Ir on Hf's site in HfO2 [P42/nmc] was studied in r²SCAN (remark: this charge state isn't settled), where its Q_Bader(Ir), q = +7 equals 2.51 e, its Q_Bader(Ir), q = +6 equals 2.37 e, its Q_Bader(Ir), q = +2 equals 2.35 e, its Q_Bader(Ir), q = +1 equals 2.10 e, its Q_Bader(Ir), q = 0 equals 1.82 e and its Q_Bader(Ir), q = -1 equals 1.43 e.